{"compound": "Ir₅RhAl₆", "space_group": "#65", "system": "(010) surface plane, film 12.7 angstroms in thickness", "method": "DFT-PBEsol", "γ_surf [J/m^2]": 2.03}
{"compound": "FrTlCl3", "space_group": "Fm-3m", "system": "(110) surface, 11.7 Å film", "method": "hybrid DFT (HSE06)", "ionization potential (IP) [eV]": 6.65}
{"compound": "NbMo₃", "space_group": "#225", "method": "r2SCAN-L", "average DOS within approximately ±0.2 eV of the Fermi level [states/eV per atom]": 0.540, "mean magnitude of the group velocity on the Fermi surface [10⁵ m/s]": 6.695}
{"compound": "Li2TaNbO6", "space_group": "P4mm", "system": "Ti substituting for Nb, 1 in 4", "method": "r2SCAN+D3(BJ)-ATM", "total spin magnetic moment of the cell [μ_B]": 1, "maximum site-projected spin moment [μ_B]": 0.205}
{"compound": "NbRuNiAl", "space_group": "#216", "system": "(110) surface plane, film 8.6 angstroms in thickness", "method": "DFT-PBEsol", "vacuum work function [eV]": 4.47}
{"compound": "KBPO₄F", "space_group": "#9", "system": "V_P×, 48-atom simulation cell", "method": "DFT (r2SCAN)", "total spin magnetic moment of the cell [μ_B]": 1, "maximum site-projected spin moment [μ_B]": 0.551}
{"compound": "Y₂Sc₃In₂N₇", "space_group": "#160", "system": "Zr_Sc (site 3 of 3), 1 in every 9 substituted", "method": "DFT (r2SCAN)", "unit-cell edge length a [Å]": 3.311, "lattice constant c [Å]": 56.04, "average of the 6 shortest interatomic distances from the doping site [Å]": 2.261, "lattice volume change on a per-atom basis [%]": 0.194}
{"compound": "MgHgTe₂", "space_group": "#156", "system": "(11-20) surface plane, film 9.2 angstroms in thickness", "method": "TM", "electron affinity [eV]": 3.80}